Calculated properties

We ran rev-vdW-DF2//r²SCAN+rVV10 on the reaction MoOCl4 → MoOCl3* + Cl* at a full inhibitor layer of 3-hexyne (bound by hexyne → C6H9* + ½ H2; 3.3 per nm²), less one molecule per cell, on bare Mo(110) surface (simulation cell cross-section 1.54 nm²) (remark: not checked against measurements; other bonds change too) and found that its ΔE_rxn (separated reactants → adsorbed products) is -5.43 eV. When the reaction [CH2O3S]H* + RuO4 → [CH2O3S]ORuO2(OH)* at a full inhibitor layer of methanesulfonic acid (bound by MeSO3H + OH* → CH3SO3* + H2O; 3.4 per nm²) on amorphous SiO2 surface bearing 4.1 OH groups per nm² (simulation cell cross-section 1.45 nm²) is calculated with optB88-vdW//r²SCAN+rVV10 (remark: not checked against measurements; one patch of a glass that a learned potential made; the slab has a lower form), the ΔE_rxn (separated reactants → adsorbed products) is -1.01 eV.